Computed values

When N on O's site near the interface of monoclinic HfO2(001) on amorphous SiO2 (0.5 Å into the monoclinic HfO2 from interface 2, at a site bonded to 2 Hf + 1 Si) is calculated with HISS (remark: one site in one model; shallow levels aren't counted), the thermodynamically stable charge state at EF = E_VBM of monoclinic HfO₂ is 2 e and the most stable charge state with the Fermi level at the conduction-band minimum of monoclinic HfO₂ is -1 e.